Simulation summary

compound, space group, case, functional, remark, result
TiPdAu₆, "C2/m, #12", -, PET-OMAD-S (machine-learned potential), -, cell volume per atom 16 Å3/atom
Na₄GaBr₅, "C2/m, #12", -, OFR2, doubtful: it includes the strain energy of another functional's geometry, enthalpy of formation -1.5 eV/atom
Sn2Ta2Se7Te, Pm, -, r2SCAN+D3(BJ), -, mass density 7.085 g/cm³; average distance from each atom to its closest neighbor 2.666 angstrom; length of lattice vector a 6.411 angstrom; lattice constant b 3.695 angstrom; unit-cell parameter c 12.66 angstrom; angle between the a and c axes of the conventional cell 90.11 degrees
RhCo5Ni4, P3m1, -1.5% biaxial strain in the (0001) plane, MS-PBEl, -, magnetic moment per atom 1.2 Bohr magnetons per atom
MAX-phase Zr₂GaC, -, -, PET-MAD-S 1.6 (machine-learned potential), -, bulk modulus B0 123 GPa
Be₂Cd₃SSe₄, "Imm2, #44", -, GGA-PBEsol, -, hole conductivity effective mass (directional harmonic mean) 0.703 mₑ; shear modulus (VRH average) 24.89 GPa; E_VRH 65.66 GPa; Poisson's ratio from the Hill-averaged bulk and shear moduli 0.319; vL (polycrystal) 4.246 km s⁻¹
YCu₂As₂, "P3̄m1, #164", -, r²SCAN, -, cell volume per atom 19 Å3/atom
Ti₂ScN, "P6₃/mmc, #194", on the lattice of Zr2ScN, GGA-PBEsol, -, degree of spin polarisation around EF -2.00 %; maximum site-projected spin moment 0.324 μ_B